{"formula": "wurtzite AlN(0001) capacitor with short-circuited Pt(111) electrodes", "case": "8 cation planes thick, fcc Pt strained to fit the film, abrupt single-domain model, with 1/3 N removed for each outermost cation at its top interface, polarized toward the top interface, planes counted from the interface that the polarization points away from", "xc": "r2SCAN+rVV10", "remark": "not checked against measurements; an electrode reconstructed", "mean Bader charge per cation in cation plane 7 [e]": 2.35, "mean Bader charge per cation in cation plane 8 [e]": 2.26}
{"formula": "MFM capacitor at V = 0 (film: Pca21 Hf₀.₅Zr₀.₅O₂ (001), both electrodes: TaN (111) with Ta termination)", "case": "8 cation planes thick, ordered alloy, rock-salt TaN strained to fit the film, abrupt single-domain model, polarization counted from cubic fluorite, with 1/2 O removed for each outermost cation at its top interface, polarized toward the top interface, planes counted from the interface that the polarization points away from", "xc": "r2SCAN+rVV10", "remark": "not checked against measurements; an electrode reconstructed", "mean Bader charge per cation in cation plane 7 [e]": 2.64, "mean Bader charge per cation in cation plane 8 [e]": 1.88}
{"formula": "MFM capacitor at V = 0 (film: Pca21 Hf₀.₅Zr₀.₅O₂ (001), both electrodes: Mo (110))", "case": "8 cation planes thick, ordered alloy, bcc Mo strained to fit the film, abrupt single-domain model, polarization counted from cubic fluorite, with Mg in place of all the outermost cations and 1 O removed for each outermost cation at its top interface, polarized toward the top interface, planes counted from the interface that the polarization points away from", "xc": "r2SCAN+rVV10", "remark": "not checked against measurements; the film became distorted at an interface", "mean Bader charge per cation in cation plane 7 [e]": 2.65, "mean Bader charge per cation in cation plane 8 [e]": 1.69}
{"formula": "MFM capacitor at V = 0 (film: Pca21 HfO₂ (001), both electrodes: W (110))", "case": "8 cation planes thick, bcc W strained to fit the film, abrupt single-domain model, polarization counted from cubic fluorite, with 1/2 N added for each outermost cation at its top interface, polarized toward the top interface, planes counted from the interface that the polarization points away from", "xc": "r2SCAN+rVV10", "remark": "not checked against measurements", "mean Bader charge per cation in cation plane 7 [e]": 2.65, "mean Bader charge per cation in cation plane 8 [e]": 2.44}